Computed values

Fe₈MgZr₃ in P-4m2 was studied in DFT (r2SCAN), where its spin polarisation of the current equals 54 %, its lowest plasma frequency of any direction equals 2.73 eV, its highest plasma frequency of any direction equals 2.79 eV, its resistivity times mean free path equals 24.7 10⁻¹⁶ Ω m², its resistivity times mean free path, along the best axis equals 24.1 10⁻¹⁶ Ω m² and its resistivity times mean free path, along the worst axis equals 24.9 10⁻¹⁶ Ω m².
Fe₂HY in C2/m was studied in DFT (r2SCAN), where its spin polarisation of the current equals 58 %, its lowest plasma frequency of any direction equals 2.74 eV, its highest plasma frequency of any direction equals 3.58 eV, its resistivity times mean free path equals 23.7 10⁻¹⁶ Ω m², its resistivity times mean free path, along the best axis equals 19.0 10⁻¹⁶ Ω m² and its resistivity times mean free path, along the worst axis equals 28.4 10⁻¹⁶ Ω m².
Within DFT (r2SCAN), CMn₃W₃ in P4/mmm is found to have a spin polarisation of the current of -17 %, a lowest plasma frequency of any direction of 2.73 eV, a highest plasma frequency of any direction of 4.17 eV, a resistivity times mean free path of 14.2 10⁻¹⁶ Ω m², a resistivity times mean free path, along the best axis of 11.6 10⁻¹⁶ Ω m² and a resistivity times mean free path, along the worst axis of 25.2 10⁻¹⁶ Ω m².
CFe₆N₂ in C2/m was studied in DFT (r2SCAN), where its spin polarisation of the current equals -12 %, its lowest plasma frequency of any direction equals 2.27 eV, its highest plasma frequency of any direction equals 2.93 eV, its resistivity times mean free path equals 17.3 10⁻¹⁶ Ω m², its resistivity times mean free path, along the best axis equals 14.5 10⁻¹⁶ Ω m² and its resistivity times mean free path, along the worst axis equals 22.8 10⁻¹⁶ Ω m².
Mo3Mn3C in Fd-3m was studied in DFT (r2SCAN), where its spin polarisation of the current equals -14 %, its lowest plasma frequency of any direction equals 1.84 eV, its highest plasma frequency of any direction equals 1.84 eV, its resistivity times mean free path equals 30.3 10⁻¹⁶ Ω m², its resistivity times mean free path, along the best axis equals 30.3 10⁻¹⁶ Ω m² and its resistivity times mean free path, along the worst axis equals 30.3 10⁻¹⁶ Ω m².
Within DFT (r2SCAN), epsilon-Fe₂N is found to have a spin polarisation of the current of -23 %, a lowest plasma frequency of any direction of 2.52 eV, a highest plasma frequency of any direction of 2.99 eV, a resistivity times mean free path of 18.0 10⁻¹⁶ Ω m², a resistivity times mean free path, along the best axis of 15.2 10⁻¹⁶ Ω m² and a resistivity times mean free path, along the worst axis of 19.9 10⁻¹⁶ Ω m².
Fe2C in Pnnm was studied in DFT (r2SCAN), where its spin polarisation of the current equals -13 %, its lowest plasma frequency of any direction equals 3.48 eV, its highest plasma frequency of any direction equals 4.30 eV, its resistivity times mean free path equals 11.7 10⁻¹⁶ Ω m², its resistivity times mean free path, along the best axis equals 10.1 10⁻¹⁶ Ω m² and its resistivity times mean free path, along the worst axis equals 13.5 10⁻¹⁶ Ω m².
Within DFT (r2SCAN), CaNi₂Pt₃ in P6/mmm is found to have a spin polarisation of the current of 0.0 %, a lowest plasma frequency of any direction of 3.15 eV, a highest plasma frequency of any direction of 3.97 eV, a resistivity times mean free path of 15.4 10⁻¹⁶ Ω m², a resistivity times mean free path, along the best axis of 14.0 10⁻¹⁶ Ω m² and a resistivity times mean free path, along the worst axis of 19.0 10⁻¹⁶ Ω m².
Al₃Mn₂Th in P6/mmm was studied in DFT (r2SCAN), where its spin polarisation of the current equals 22 %, its lowest plasma frequency of any direction equals 3.74 eV, its highest plasma frequency of any direction equals 4.36 eV, its resistivity times mean free path equals 15.9 10⁻¹⁶ Ω m², its resistivity times mean free path, along the best axis equals 14.9 10⁻¹⁶ Ω m² and its resistivity times mean free path, along the worst axis equals 18.6 10⁻¹⁶ Ω m².
Within DFT (r2SCAN), antiperovskite Fe₃NRh is found to have a spin polarisation of the current of -10 %, a lowest plasma frequency of any direction of 3.35 eV, a highest plasma frequency of any direction of 3.35 eV, a resistivity times mean free path of 14.2 10⁻¹⁶ Ω m², a resistivity times mean free path, along the best axis of 14.2 10⁻¹⁶ Ω m² and a resistivity times mean free path, along the worst axis of 14.2 10⁻¹⁶ Ω m².
Within DFT (r2SCAN), CMn₃OsTa₂ in P4/mmm is found to have a spin polarisation of the current of -30 %, a lowest plasma frequency of any direction of 2.51 eV, a highest plasma frequency of any direction of 4.29 eV, a resistivity times mean free path of 14.9 10⁻¹⁶ Ω m², a resistivity times mean free path, along the best axis of 11.6 10⁻¹⁶ Ω m² and a resistivity times mean free path, along the worst axis of 34.4 10⁻¹⁶ Ω m².
ThMn2Al5 in Immm was studied in DFT (r2SCAN), where its spin polarisation of the current equals 32 %, its lowest plasma frequency of any direction equals 3.36 eV, its highest plasma frequency of any direction equals 4.24 eV, its resistivity times mean free path equals 17.0 10⁻¹⁶ Ω m², its resistivity times mean free path, along the best axis equals 15.3 10⁻¹⁶ Ω m² and its resistivity times mean free path, along the worst axis equals 22.2 10⁻¹⁶ Ω m².